First-principles data

Within Boltzmann equation in r2SCAN+U, samarium orthovanadate (SmVO<sub>4</sub>) [P2<sub>1</sub>/c] (temperature: 600) is found to have a κ<sub>l</sub>,avg at T = 600 K from r²SCAN+U of 1.52 W/m·K, a smallest principal value of the lattice thermal conductivity tensor at 600 K from the Boltzmann transport equation with r²SCAN+U of 1.43 W/m·K, a κ<sub>L</sub>,max/κ<sub>L</sub>,min at 600 K from the r²SCAN+U phonon BTE of 1.16, a mean relative phonon linewidth at 600 K (BTE, r2SCAN+U) of 6.63 % and an off-diagonal share of the phonon thermal conductivity at 600 K in an r2SCAN+U BTE calculation of 42.06 %. MgCr2O4 [Fd-3m] (temperature: 600) was studied in Boltzmann equation in r2SCAN+U (remark: without scattering by spins), where its κ<sub>l</sub>,avg at T = 600 K from r²SCAN+U equals 24.1 W/m·K, its smallest principal value of the lattice thermal conductivity tensor at 600 K from the Boltzmann transport equation with r²SCAN+U equals 24.11 W/m·K and its κ<sub>L</sub>,max/κ<sub>L</sub>,min at 600 K from the r²SCAN+U phonon BTE equals 1.00. Within Boltzmann equation in r2SCAN+U, m-lanthanum orthovanadate (temperature: 600) is found to have a κ<sub>l</sub>,avg at T = 600 K from r²SCAN+U of 1.44 W/m·K, a smallest principal value of the lattice thermal conductivity tensor at 600 K from the Boltzmann transport equation with r²SCAN+U of 1.32 W/m·K, a κ<sub>L</sub>,max/κ<sub>L</sub>,min at 600 K from the r²SCAN+U phonon BTE of 1.23, a mean relative phonon linewidth at 600 K (BTE, r2SCAN+U) of 6.31 % and an off-diagonal share of the phonon thermal conductivity at 600 K in an r2SCAN+U BTE calculation of 41.28 %. AlCrO3 [R3c] (temperature: 600) was studied in Boltzmann equation in r2SCAN+U (remark: without scattering by spins), where its κ<sub>l</sub>,avg at T = 600 K from r²SCAN+U equals 13.7 W/m·K, its smallest principal value of the lattice thermal conductivity tensor at 600 K from the Boltzmann transport equation with r²SCAN+U equals 13.25 W/m·K and its κ<sub>L</sub>,max/κ<sub>L</sub>,min at 600 K from the r²SCAN+U phonon BTE equals 1.10.